Formula	Space group	System	Functional	Remark	Calculated HOMO-LUMO gap [eV]
InSc3N4	#123	point defect C_N (next to 1 In and 5 Sc), 1 out of 16	DFT-PBEsol	doubtful: the moment doesn't fit the electron count, so bands are partly filled on this k-mesh	0.000
GeSb2Se2Te2	R3m	Cd substituting for Sb (next to 6 Se), 1 in 8	rev-vdW-DF2	-	0.000
ZnO (zinc oxide)	#139	point defect Fe_Zn, doped with 25% iron and biaxially strained by -0.8% in the (001) plane	LDA+U	doubtful: the moment doesn't fit the electron count, so bands are partly filled on this k-mesh	0.000
TiMoSeTe3	P3m1	neutral Se vacancy, 24-atom cell	DFT (LDA)	-	0.033
Sb2Te3 (antimony telluride)	#166	point defect V_Sb⁰, simulation box of 35 atoms	DFT-HSE06	doubtful: the step to a band edge, which was taken from another method's bands, may not hold here	0.000
NiBrI	#160	-	DFT (LDA)	-	0.051
Zr3N2O3	#36	point defect C_N (4-fold site), 12.5% C doping	HSE06@PBE	doubtful	1.406
WMoSe4	#164	point defect Cr_W, 25% Cr doping	vdW-DF-C09	doubtful	0.133
SnPbSe2	#1	point defect Se_Pb⁰ (site 3 of 3), simulation box of 24 atoms	DFT-PBEsol	-	0.000
SnSi3CGe3	R3m	neutral C-on-Si antisite, 32-atom cell	DFT-PBE	-	0.000
Ga3InAs4	#160	point defect As_In⁰, simulation box of 32 atoms	DFT (LDA)	-	0.000
CdI2-type hafnium diselenide	-	point defect Bi_Se, 1 out of 18	DFT (LDA)	-	0.000